Li4Mg8Gd (C2/m)
functional: PBE+U
magnetic moment per atom: 0.0 μB per atom

Ag2CoSnO4 (#7)
functional: PBE+U
magnetic moment per atom: 0.0 μB per atom

VO2 (I41/a), on the lattice of NbO2
functional: r2SCAN
magnetic moment per atom: 0.3 μB per atom

TiV2NbO8 (#12)
functional: vdW-DF-C09
magnetic moment per atom: 0.2 μB per atom

Mn2CdZn (P4/mmm)
functional: RPBE
magnetic moment per atom: 1.6 μB per atom

CuWO4 (P-1)
functional: PBE
remark: doubtful
magnetic moment per atom: 0.2 μB per atom

CrFePt2Ni4 (#47)
functional: LDA
magnetic moment per atom: 0.7 μB per atom

FeCdIn8 (#21), strained +3.6% in shear between [010] and [100]
functional: PBEsol
magnetic moment per atom: 0.2 μB per atom